Simulation summary

Calculations on As1 Ge4 O15 Sn4 [No. 44] with MS1 yield a largest single-site spin moment (m_max) of 0.423 Bohr magnetons. Calculations on a sheet of CoS2O6F2 [P-3] (2 layers) with SOGGA yield a largest single-site spin moment (m_max) of 2.639 Bohr magnetons. Calculations on neutral interstitial Ir (Irᵢ) in F6 Fr3 Ir1 [No. 225] (30-site supercell) with r2SCAN+D3(BJ) (remark: doubtful: differences from other cells or methods may come from unequal k-meshes, smearings or other settings) yield a largest single-site spin moment (m_max) of 0.703 Bohr magnetons. Calculations on a neutral Ag interstitial in KAgCl3 [C2/c] (30-atom cell) with r2SCAN+D3(BJ)-ATM yield a largest single-site spin moment (m_max) of 0.144 Bohr magnetons. With BLYP+SOC, we obtain for a 2D slab of Ca2 I6 Mn1 [No. 162] (1L) a largest single-site spin moment (m_max) of 4.317 Bohr magnetons and a highest atom-resolved orbital moment m_L in absolute value of 0.030 Bohr magnetons. With r2SCAN+D3(BJ), we obtain for a substitutional Nb impurity at the Ti site (Nb_Ti) in Mg₂TiO₄ (magnesium orthotitanate) [No. 55] (1 in every 4 substituted) a largest single-site spin moment (m_max) of 0.336 Bohr magnetons. Calculations on a 2D slab of Mn2 Ni1 O8 with GAM yield a largest single-site spin moment (m_max) of 1.365 Bohr magnetons. Calculations on a thin (010)-oriented layer of Fe1 Li1 O6 Pb2 (thickness t ≈ 8 Å (ordered-cell indices), Sn substitution at the outermost Pb sites) with GGA-PBEsol yield a largest single-site spin moment (m_max) of 3.692 Bohr magnetons. Calculations on a substitutional H impurity at the O site (H_O) (3-fold site) in M-type yttrium tantalate (1 in every 16 substituted) with OFR2 (remark: doubtful: differences from other cells or methods may come from unequal k-meshes, smearings or other settings) yield a largest single-site spin moment (m_max) of 0.597 Bohr magnetons. Calculations on a neutral Al-site vacancy (V_Al) (site 3 of 3) in Al3 In4 P5 Sb2 [No. 8] (42-site supercell) with HSE yield a largest single-site spin moment (m_max) of 0.228 Bohr magnetons. Calculations on I5 K2 Mn1 [No. 107] with HSE yield a largest single-site spin moment (m_max) of 4.332 Bohr magnetons. With HSE, we obtain for the (112̄0) surface plane of Cr1 Mo1 N4 Ta2 [No. 187] (film thickness 5.7 Å) (remark: doubtful: the result may have an error that comes from the set-up or the analysis) a largest single-site spin moment (m_max) of 2.866 Bohr magnetons. With HLE16, we obtain for MnPbTeO6 [P312] (remark: not the ground state) a largest single-site spin moment (m_max) of 3.409 Bohr magnetons. With HSE, we obtain for the (100) surface plane of Ge1 Sb1 V1 [No. 129] (film thickness 3.6 Å) a largest single-site spin moment (m_max) of 2.133 Bohr magnetons. With LMBJ, we obtain for a substitutional Si impurity at the As site (Si_As) in As1 Cs2 P1 Sr2 [No. 99] (x_Si = 12.5%) (remark: doubtful: differences from other cells or methods may come from unequal k-meshes, smearings or other settings) a largest single-site spin moment (m_max) of 0.174 Bohr magnetons. With HISS, we obtain for the (001) surface plane of Ca3 Fe1 N3 [No. 63] (film thickness 12.4 Å) a largest single-site spin moment (m_max) of 2.464 Bohr magnetons. With MS0, we obtain for Ba2 O4 V1 [No. 139] a largest single-site spin moment (m_max) of 0.979 Bohr magnetons. With HSE, we obtain for a thin (100)-oriented layer of Ge1 La1 Ta1 (thickness t ≈ 8 Å (ordered-cell indices), Ce substitution at the outermost La sites) a largest single-site spin moment (m_max) of 1.077 Bohr magnetons. With r2SCAN+rVV10, we obtain for Cd4 Mn1 Se4 Te1 [No. 82] a largest single-site spin moment (m_max) of 4.486 Bohr magnetons. With HSE, we obtain for a substitutional Mn impurity at the Ti site (Mn_Ti) in In3 Ir1 Pd1 Ti3 [No. 174] (1 in every 9 substituted) a largest single-site spin moment (m_max) of 4.389 Bohr magnetons. With DD-RSH-CAM, we obtain for Al1 Cr1 Ga2 O6 [No. 146] a largest single-site spin moment (m_max) of 2.656 Bohr magnetons. Calculations on the (112̄0) surface plane of double perovskite La₂FeCoO₆ [No. 148] (film thickness 10.9 Å) with r²SCAN yield a largest single-site spin moment (m_max) of 3.842 Bohr magnetons. With DFT-LDA, we obtain for the (100) surface plane of Cl5 Ni1 Rb2 [No. 107] (film thickness 14.1 Å) a largest single-site spin moment (m_max) of 0.638 Bohr magnetons. With GAM, we obtain for the (112̄0) surface plane of F6 K1 Li1 Rh1 [No. 149] (film thickness 7.8 Å) a largest single-site spin moment (m_max) of 0.677 Bohr magnetons.